Computed values

With r²SCAN+rVV10, we obtain for H2O adsorbed on a full inhibitor layer of ethanol (bound by EtOH + OH* → C2H5O* + H2O; 4.5 per nm²) on monoclinic ZrO₂(1̄11), hydroxylated (4.5 bridging OH per nm²) (1.33 nm² surface unit cell) a shortest distance from the molecule's O to the surface's Zr of 2.28 Å, a shortest distance from the molecule's H to the surface's O of 1.50 Å, an adsorption-induced elongation of the molecule's longest-stretched O-H bond of 8 % and a net charge of the adsorbed molecule by Bader charge analysis of 0.00 e.